First-principles data

| crystal | space group | system | method | result |
|---|---|---|---|---|
| monoclinic ZnGaInO4 | No. 10 | complex formed by a Li-on-Zn substitution and a Ga-on-Zn antisite defect, Ga and Zn ordered in rows, charge 0, atom: Ga with 5 O at 1.88 to 2.13 Å, part of the defect | r²SCAN | Bader charge of Ga (ground state) 1.94 e; change in the Bader charge of Ga (from the perfect crystal) 0.01 e |
| GaN | - | complex formed by F in an interstitial position and an Al-on-Ga substitution, defect charge of +1 | r²SCAN | Bader charge of Ga (mean over 2 atoms 3.3 Å from the defect's centre) 1.62 e; Bader charge of N (one atom 3.3 Å from the defect's centre) -1.71 e; Bader charge of Ga (one atom 3.4 Å from the defect's centre) 1.61 e; Bader charge of N (mean over 2 atoms 3.5 Å from the defect's centre) -1.60 e; Bader charge of Ga (mean over 2 atoms 3.5 Å from the defect's centre) 1.60 e; Bader charge of Ga (one atom 5.3 Å from the defect's centre) 1.61 e |